First-principles data

When Zr2ZnN (P63/mmc) is calculated with revTPSS (remark: doubtful: it includes the strain energy of another functional's geometry), the formation energy is -1.01 eV/atom.
We ran r2SCAN on Pb2SnI6 (R-3m) (remark: doubtful: it includes the strain energy of another functional's geometry) and found that its formation energy is -0.85 eV/atom.
We ran r2SCAN+D3(BJ)-ATM on InAlBP3 (Cm) (remark: doubtful: it includes the strain energy of another functional's geometry) and found that its formation energy is -0.33 eV/atom.
When Al4GeSb2Te (I-42m) is calculated with WC (remark: doubtful: it includes the strain energy of another functional's geometry), the formation energy is -0.15 eV/atom.
When Lu3GaN (Pm-3m) is calculated with vdW-DF2, the formation energy is -0.90 eV/atom.
When Nb4V2CuAu3 (Amm2) is calculated with PET-OMAD-S (machine-learned potential), the formation energy is -0.11 eV/atom.
When HfNb2Au9 (P-3m1) is calculated with r2SCAN (remark: doubtful: a missing or small moment may come from starting with too little spin, or none), the formation energy is 0.09 eV/atom.
We ran PBEsol on In4NP3 (P-4m2) and found that its formation energy is -0.07 eV/atom.
When In2SnI4 (C2/m) is calculated with BEEF-vdW (remark: doubtful: it includes the strain energy of another functional's geometry), the formation energy is -0.67 eV/atom.
We ran r2SCAN on TiPS (Immm) and found that its formation energy is -1.20 eV/atom.
We ran r2SCAN on Mg6Hf2ZrIn3 (C2/m) and found that its formation energy is -0.18 eV/atom.
We ran PBEsol on Ca4NAsTe (Cmcm) and found that its formation energy is -1.30 eV/atom.
When NaZnCdGaO4 (I-4) is calculated with RPA@r2SCAN (remark: doubtful: the k-mesh, or the interpolation on it, may be too coarse), the formation energy is -1.79 eV/atom.
We ran SevenNet-l3i5 (machine-learned potential) on VAuAl (P63/mmc) (remark: not the ground state) and found that its formation energy is -0.28 eV/atom.
When Mn2Fe3 (C2/m) is calculated with HSE06 (remark: doubtful), the formation energy is 0.12 eV/atom.
When Co7Al (Fm-3m) is calculated with rMS-RPBEl, the formation energy is -0.14 eV/atom.